Calculated properties

[GGA-PBE] ZrSSe, two-dimensional crystal, on the lattice of PtSSe (remark: doubtful): electron affinity = 5.31 eV
[r2SCAN meta-GGA] ScTaB4 [Pmmm], -1.5% biaxial strain in the (001) plane: density of states within about 0.2 eV of the Fermi energy = 0.109 states/eV per atom
[PBEsol+SOC] V3BiSb [R-3m]: calculated band-gap energy = 0.00 eV
[MS2] Ag2CuPb [Pmn21]: density of states within about 0.2 eV of the Fermi energy = 0.281 states/eV per atom
[mBJ] Ba2HgB2O6 [R-3m] (remark: doubtful): orientationally averaged effective hole mass (harmonic average) = 1.504 m_0
[GGA-PBE] NbW [Cmme]: density of states within about 0.2 eV of the Fermi energy = 0.655 states/eV per atom
[PBE+D3(BJ)] CrBr2 [P42/mnm]: ΔE_f = -0.84 eV/atom [measured: CrBr2 (monoclinic, C2/m): formation enthalpy -72.2 kcal/mol, or -1.04 eV/atom (298 K)]
[GGA-PBEsol] MoWAl2N4 [P3m1], -1.5% uniaxial strain along [0001]: avg. transverse strain ε_T = 0.530 %
[PET-OMAD-S (machine-learned potential)] Hg5S4Se [R3m]: Hill shear modulus = 13.68 GPa, VRH Young's modulus = 37.93 GPa, C11 = 79.87 GPa, C12 = 46.03 GPa, C13 = 40.43 GPa, C33 = 86.30 GPa
[HSE06@PBE] gahnite (ZnAl2O4), -1.6% biaxial strain in the (001) plane: calculated minimum direct band gap = 5.813 eV
[PBE+D3(BJ)] HfZrS2Se2 [Pm], +2.4% uniaxial strain along [010]: E_strained − E_unstrained = 4.737 meV per atom, axial stress under uniaxial loading (tensile positive) = 2.756 GPa
[GGA-PBEsol] RbLiTa2O6 [Fm-3m], at 10 GPa: calculated band-gap energy = 2.22 eV
[DFT-LDA] IrPt2 [Immm]: average Fermi velocity = 3.588 10⁵ m/s
[GGA-PBE] ZrSnS4 [P-3m1]: calculated minimum direct band gap = 1.570 eV
[r2SCAN meta-GGA] MgZnHf2O6 [R3], -0.8% biaxial strain in the (0001) plane: lattice parameter a = 5.262 Å, c lattice constant = 14.15 Å, calculated density = 7.970 g/cc, mean nearest-neighbor separation = 2.019 Å, d_min(Zn–first shell) = 2.046 Å, distance from Zn to its farthest first-shell neighbor = 2.277 Å
[SevenNet-l3i5 (machine-learned potential)] CaZn3O4 [C2/m]: volume per atom = 11.3 Å^3/atom
[GGA-PBE] TaNb3N4 [P-6m2]: lattice parameter a = 2.979 Å, c lattice constant = 11.16 Å, calculated density = 9.980 g/cc, mean nearest-neighbor separation = 2.212 Å, d_min(Nb–first shell) = 2.211 Å, distance from Nb to its farthest first-shell neighbor = 2.223 Å
[rSCAN] cubic HfO2 [Fm-3m]: ΔE_f = -3.75 eV/atom [measured: HfO2 (phase not stated): formation enthalpy -271.5 kcal/mol (298 K)]
[r2SCAN meta-GGA] Ta2Nb2CN3 [I4/mmm], +1.5% biaxial strain in the (001) plane: calculated band-gap energy = 0.00 eV
[GGA-PBE] Ga2BAs3 [Imm2], -1% biaxial strain in the (010) plane: lattice parameter a = 3.782 Å, length of lattice vector b = 11.58 Å, c lattice constant = 5.458 Å, calculated density = 5.212 g/cc, mean nearest-neighbor separation = 2.226 Å, d_min(As–first shell) = 2.091 Å
[DFT-LDA] CsAu4Se3 [P4/mmm]: volume per atom = 23.2 Å^3/atom
[rVV10] NbFeSb [F-43m]: minimum optical phonon frequency ω_min at the Γ point (imaginary modes negative) = 196.1 cm-1
[GW (G0W0@PBE)] rocksalt MgS, at 10 GPa: calculated band-gap energy = 4.44 eV
[GGA-PBE] MnPtTe2 [P-3m1], -0.75% uniaxial strain along [11-20]: avg. transverse strain ε_T = 0.426 %
[HSE06@PBE] GeZrO4 [R-3m]: calculated band-gap energy = 2.95 eV
[AM05] HfZrO4 [R-3m], at 1.5 GPa: orientationally averaged effective hole mass (harmonic average) = 0.701 m_0
[GGA-PBE] SnGeTe2 [Cm]: ΔE_f = -0.18 eV/atom
[DFT-LDA] CsKMgSe2 [P-4m2], at 3 GPa: average electron effective mass = 0.37 m_0
[GGA-PBE] SnGe3HfSiN8 [Pm], +1.5% uniaxial strain along [100], other dimensions held: E_strained − E_unstrained = 1.664 meV per atom, axial stress under uniaxial loading (tensile positive) = 2.689 GPa
[SCAN] Mo4AlSe8 [F-43m], started as Imm2 (remark: doubtful: the cell's symmetry or starting geometry may have kept it from a lower structure): calculated band-gap energy = 0.00 eV
[GGA-PBEsol] VGe2As, two-dimensional crystal: density of states within about 0.2 eV of the Fermi energy = 0.404 states/eV per atom
[SevenNet-0 (machine-learned potential)] SrCaTi2O6 [I-42m] (remark: without LO-TO splitting): highest optical phonon frequency at Γ = 779 cm-1